Simulation summary

formula  space group  case  method  remark  result
Zr6O2N  Pnnm, orthorhombic  interstitial Fe  DFT-r2SCAN  -  binding energy for single-Fe insertion -2.49 eV; relaxation volume of one Fe interstitial 13.6 Å^3; ΔM_tot of the cell on adding one Fe atom 0.00 μ_B
orthorhombic lutetium molybdate  -  interstitial Fe  DFT-r2SCAN  -  binding energy for single-Fe insertion -2.24 eV; relaxation volume of one Fe interstitial -1.4 Å^3; ΔM_tot of the cell on adding one Fe atom 4 μ_B
MoSc3N4  P2/c, monoclinic  interstitial Fe  DFT-r2SCAN  may include the filling of a band, with the framework broken  binding energy for single-Fe insertion -4.83 eV
YSi3  I4/mmm, tetragonal  interstitial Fe  DFT-PBEsol  -  binding energy for single-Fe insertion 1.17 eV; relaxation volume of one Fe interstitial 6.0 Å^3; ΔM_tot of the cell on adding one Fe atom 0.00 μ_B
Mo8Ga41  R-3  interstitial Fe  revTPSS  -  binding energy for single-Fe insertion 0.28 eV; relaxation volume of one Fe interstitial 5.5 Å^3; ΔM_tot of the cell on adding one Fe atom 0.00 μ_B
ZnMg3Te4  P-43m, cubic  interstitial Fe  r2SCAN+rVV10  -  binding energy for single-Fe insertion -3.24 eV; relaxation volume of one Fe interstitial 18.4 Å^3; ΔM_tot of the cell on adding one Fe atom 2 μ_B
Zr5HfN5  C2/m, monoclinic  interstitial Fe  DFT-PBEsol  -  binding energy for single-Fe insertion -2.78 eV; relaxation volume of one Fe interstitial 9.9 Å^3; ΔM_tot of the cell on adding one Fe atom 0.00 μ_B